Bi3In4SbO8 (R-3m, No. 166) | DFT (LDA) (remark: doubtful: it includes the strain energy of another functional's geometry) | energy of mixing from InBiO2 and InSbO2 in the R-3m structure: -1.574 meV/atom